Calculated properties

Task: estimate the PET-OMat-S (machine-learned potential) result for a neutral nickel-on-palladium antisite defect (next to 4 Co, 5 Ni and 3 Pd) in Co2Pd3Ni3 [Cm] (24-atom cell, from the pure elements).
Answer: ΔEf 0.00 eV

Task: estimate the SCAN result for a neutral vacancy on the silicon sublattice in TiNbSi2As2 [P4mm] (24-atom cell, from the pure elements) (remark: doubtful: it includes the strain energy of another functional's geometry).
Answer: ΔEf 2.14 eV

Task: estimate the DFT-PBEsol result for a neutral vacancy on the rhenium sublattice in Sr2CoReO6 [P2_1/c] (40-atom cell, from the pure elements) (remark: not the ground state; doubtful).
Answer: ΔEf 4.26 eV

Task: estimate the hybrid DFT (HSE06) result for a neutral vacancy on the copper sublattice in Li2CuAs [P-3m1] (32-atom cell, from the pure elements) (remark: doubtful: it includes the strain energy of another functional's geometry).
Answer: ΔEf 0.61 eV

Task: estimate the hybrid DFT (HSE06) result for a neutral Te interstitial in WMo3S6Te2 [Pm] (24-atom cell, from the pure elements) (remark: doubtful: it includes the strain energy of another functional's geometry).
Answer: ΔEf 3.06 eV

Q: What does WC give for a neutral Sb interstitial in Sr2Ag4SbAs3 [P-4m2] (30-atom cell, from the pure elements) (remark: doubtful: it includes the strain energy of another functional's geometry)?
A: The ΔEf is 1.73 eV.

Q: What does DFT-PBEsol give for a neutral Ca-on-La antisite (site 1 of 4) in CaLa9Y2 [P4/mmm] (24-atom cell, from the pure elements)?
A: The ΔEf is 0.01 eV.

Task: estimate the BLYP result for a neutral vacancy on the gallium sublattice (site 1 of 2) in Ga4Al4PAs7 [R3] (32-atom cell, from the pure elements) (remark: doubtful: it includes the strain energy of another functional's geometry).
Answer: ΔEf 2.12 eV

Q: What does DFT-PBEsol give for a neutral vacancy on the gold sublattice in Nb2AuC [R-3m] (28-atom cell, from the pure elements)?
A: The ΔEf is 2.22 eV.

Q: What does hybrid DFT (HSE06) give for a neutral vacancy on the palladium sublattice in Sr2PdAg [P2_1/m] (32-atom cell, from the pure elements) (remark: doubtful: it includes the strain energy of another functional's geometry)?
A: The ΔEf is 1.52 eV.

Q: What does r²SCAN+SOC give for a neutral arsenic-on-antimony antisite defect (site 4 of 4) in In5GaAs2Sb4 [P1] (36-atom cell, from the pure elements) (remark: doubtful: it includes the strain energy of another functional's geometry)?
A: The ΔEf is -0.20 eV.

Q: What does PET-OMat-S (machine-learned potential) give for a neutral vacancy on the indium sublattice (site 4 of 4) in In4N3P [P3m1] (32-atom cell, from the pure elements)?
A: The ΔEf is 4.20 eV.

Task: estimate the hybrid DFT (HSE06) result for a neutral vacancy on the oxygen sublattice (next to 2 Nb) in K3TiNb2O9 [P-3m1] (30-atom cell, from the pure elements) (remark: doubtful: it includes the strain energy of another functional's geometry).
Answer: ΔEf -1.78 eV

Task: estimate the PET-MAD-S 1.6 (machine-learned potential) result for a neutral vacancy on the zinc sublattice (4-fold site) in MgLa2Zn3Al4 [P-4m2] (30-atom cell, from the pure elements).
Answer: ΔEf 1.94 eV

Q: What does TM give for a neutral gallium-on-magnesium antisite defect in Ca2Mg3Ga [R-3m] (24-atom cell, from the pure elements) (remark: doubtful: it includes the strain energy of another functional's geometry)?
A: The ΔEf is -0.56 eV.

Q: What does hybrid DFT (HSE06) give for a neutral rhodium-on-vanadium antisite defect in ZrVRh6 [P4/mmm] (32-atom cell, from the pure elements) (remark: doubtful: it includes the strain energy of another functional's geometry)?
A: The ΔEf is 2.67 eV.

Task: estimate the hybrid DFT (HSE06) result for a neutral vacancy on the phosphorus sublattice (site 4 of 4) in In7P4Sb3 [P1] (28-atom cell, from the pure elements) (remark: doubtful: it includes the strain energy of another functional's geometry).
Answer: ΔEf 2.69 eV

Q: What does hybrid DFT (HSE06) give for a neutral In-on-Ga antisite (site 1 of 2) in InGa2P3 [R3] (24-atom cell, from the pure elements)?
A: The ΔEf is 0.59 eV.

Task: estimate the DFT (r2SCAN) result for a neutral native germanium interstitial in Hf3Ge [P1] (32-atom cell, Ge-rich).
Answer: ΔEf 1.05 eV

Task: estimate the DFT-PBEsol result for a neutral tantalum-on-titanium antisite defect (site 2 of 2) in Ti2Nb3Ta2C7 [Cm] (42-atom cell, from the pure elements).
Answer: ΔEf 0.58 eV

Q: What does r²SCAN+D3(BJ) give for a neutral O vacancy in Ba2CdTeO6 [Fm-3m] (30-atom cell, from the pure elements)?
A: The ΔEf is 3.82 eV.

Task: estimate the DFT (r2SCAN) result for a neutral tellurium-on-palladium antisite defect (site 1 of 2) in Pd3AuTe8 [C2/m] (36-atom cell, from the pure elements).
Answer: ΔEf 1.56 eV

Task: estimate the SG4 result for a neutral Se vacancy (next to 1 Cd and 3 Zn) in Cd2Zn3SSe4 [C2] (40-atom cell, from the pure elements) (remark: doubtful: it includes the strain energy of another functional's geometry).
Answer: ΔEf 3.20 eV

Task: estimate the DFT-PBEsol result for a neutral molybdenum-on-titanium antisite defect in Ti2Mo6CN3 [C2] (36-atom cell, from the pure elements).
Answer: ΔEf 1.32 eV

Task: estimate the DFT (r2SCAN) result for a neutral vacancy on the hafnium sublattice (next to 12 Al and 4 Hf) in Hf3NbAl8 [R3m] (48-atom cell, from the pure elements).
Answer: ΔEf 3.07 eV

Task: estimate the vdW-DF2 result for a neutral vacancy on the rhodium sublattice (5-fold site) in CaRh2Ge2 [P4/nmm] (30-atom cell, from the pure elements) (remark: doubtful: it includes the strain energy of another functional's geometry).
Answer: ΔEf 0.10 eV

Q: What does r²SCAN+D3(BJ) give for a neutral vacancy on the bismuth sublattice in BiSb2Te4 [R-3m] (28-atom cell, from the pure elements) (remark: doubtful)?
A: The ΔEf is -0.69 eV.

Q: What does PET-OMat-S (machine-learned potential) give for a neutral platinum-on-sulfur antisite defect in HfPtS2Se2 [P-3m1] (24-atom cell, from the pure elements) (remark: doubtful: it includes the strain energy of another functional's geometry)?
A: The ΔEf is 1.66 eV.

Q: What does PET-OMat-S (machine-learned potential) give for a neutral vacancy on the hafnium sublattice in HfTa3Si2 [Fmm2] (36-atom cell, from the pure elements)?
A: The ΔEf is 3.31 eV.

Task: estimate the SCAN result for a neutral interstitial lithium atom in Ba2ZrSnO6 [Fm-3m] (40-atom cell, from the pure elements) (remark: doubtful: it includes the strain energy of another functional's geometry).
Answer: ΔEf 2.92 eV

Q: What does r²SCAN+SOC give for a neutral interstitial lithium atom in In2Ga3As4Sb [I-4m2] (30-atom cell, from the pure elements) (remark: doubtful: it includes the strain energy of another functional's geometry)?
A: The ΔEf is 0.12 eV.

Task: estimate the hybrid DFT (HSE06) result for a neutral interstitial hydrogen atom in In6N5As [Cm] (36-atom cell, from the pure elements) (remark: doubtful: it includes the strain energy of another functional's geometry).
Answer: ΔEf 0.15 eV